{"compound": "GaHf2V3", "space_group": "No. 166", "method": "r2SCAN meta-GGA", "DOS(EF) [per eV per atom]": 1.11}
{"compound": "AgI2", "space_group": "No. 2", "method": "r²SCAN+rVV10", "electron effective mass [m_e]": 0.37}